VWZn (space group P3m1) by PBEsol+DMFT => largest lasting moment of a d shell in the paramagnet 0.289 μB, largest instantaneous moment of a d shell 1.883 μB, mass enhancement of the quasiparticles 1.195
ZrCr₆Ge₆ (space group #191), -2.25% uniaxial strain along [0001] by PBEsol+DMFT => largest lasting moment of a d shell in the paramagnet 0.439 μB, largest instantaneous moment of a d shell 1.985 μB, mass enhancement of the quasiparticles 1.413
Fe₃Ga (space group #223) by PBEsol+DMFT => largest lasting moment of a d shell in the paramagnet 1.691 μB, largest instantaneous moment of a d shell 2.311 μB, mass enhancement of the quasiparticles 4.177
Ti₄Mn₃Ru (space group #47), -1.6% biaxial strain in the (001) plane by PBEsol+DMFT => largest lasting moment of a d shell in the paramagnet 0.453 μB, largest instantaneous moment of a d shell 1.965 μB, mass enhancement of the quasiparticles 1.377